Crystal	Case	Method	Remark	Result
hydroxylated monoclinic ZrO2(-111), with 4.5 bridging OH per nm²	C atom (in C4H10O3P; bonded to 2 H, C and P) of reacted BuPO3H2 (split into C4H10O3P (on Zr) and H (on O)), coverage 0.75 per nm²	r2SCAN ΔSCF on r2SCAN+rVV10 geometries	its lab check passed, but had no case like this; other products may be lower	C 1s binding energy (referenced to the vacuum level of the adsorbate-free surface, calibrated to one measured line) 289.84 eV
H2(ads) + Cl(ads) → HCl(ads) + H(ads) on Al-terminated Al3Ti(110)	-	RPBE//rev-vdW-DF2	DFT didn't follow the whole path	ΔE‡ from the separately adsorbed reactants 1.41 eV
pristine Co(0001)	MoCl5 adsorbed on a full inhibitor layer of acetylacetone (enol) (bound by Hacac → C5H7O2* + ½ H2; 2.7 per nm²), 1.47 nm² surface unit cell	rev-vdW-DF2//r2SCAN+rVV10	not checked against measurements; the adsorbed precursor is ionized, so this holds only at about one per cell; the inhibitors move aside, over an unknown barrier	ΔE_ads for the molecularly adsorbed state (negative = stable) -1.18 eV
the gas-phase reaction BCl2(NHMe) → BHCl2 + HN=CH2	-	ωB97M-V//PBE0-D3(BJ)	not checked against measurements	298 K reaction enthalpy 243.3 kJ mol⁻¹; reaction Gibbs free energy at 298 K and 1 bar 195 kJ mol⁻¹; reaction Gibbs free energy at 500 K and 1 bar 163 kJ mol⁻¹; reaction Gibbs free energy at 700 K and 1 bar 131 kJ mol⁻¹